First-principles data

- monoclinic SrPbZrSnO6 (Pm): DFT (PBE) mean distance from the Sn site to its 5 nearest neighbours 2.068 Å